Computed values

AlAs with 40% GaAs, doped with 10^18 cm⁻³ Mg, grown at 520 °C with anion share 0.5 and 10^−3 bar of hydrogen, annealed at 350 °C by our DFT code (r2SCAN) -> log₁₀ of the free-hole density nh in cm⁻³ 17.86, acceptor transition level relative to the VBM 0.0462 eV, dopant chemical potential relative to saturation 0.0246 eV
Ra2ScGaO5 (space group Cmcm) by r²SCAN -> E_form -3.0 eV atom⁻¹
Si(O)–O–Si dimer capped with H2N on the left and F on the right (+0.5% strain) by VASP (PBE, half hole) -> ΔEB(O 1s) -0.67 eV, Si 2p chemical shift for the right-hand atom 2.01 eV
SiC: 4H-SiC with 1 B and 1 N added, and 1 C removed, structure 15399e by our DFT code (PBEsol) -> energy relative to the starting structure -2.45 eV